DFT results

Q: What does r2SCAN meta-GGA give for ordered Mg0.5Zn2.5Ga4 in I-4?
A: The ΔHf is 0.03 eV/atom.

Task: estimate the r2SCAN+rVV10 result for C24H10Br2F8N4 in P-1.
Answer: CBM effective mass 15.00 m₀

Task: estimate the r2SCAN+U result for Na2CrF4 in P21/c.
Answer: number of electrons in occupied 3d states per Cr atom 4.3, mean energy of the filled chromium 3d states measured from the valence band edge -1.71 eV, number of electrons in occupied 2p states per F atom 5.7 and mean energy of the filled fluorine 2p states measured from the valence band edge -5.90 eV

Q: What does r2SCAN+rVV10 give for Sr2Pd4AuBi3 in P-4m2?
A: The plasma energy is 4.12 eV, the root mean square (RMS) electron velocity on the Fermi surface is 5.96 ×10⁵ m/s, the electrical resistivity times electron MFP is 18.0 ×10⁻¹⁶ Ω m², the minimum plasma energy ħω_p is 2.79 eV, the maximum plasma frequency is 4.65 eV and the electrical resistivity times electron mean free path (ρ·λ) for transport along the best axis is 14.4 ×10⁻¹⁶ Ω m².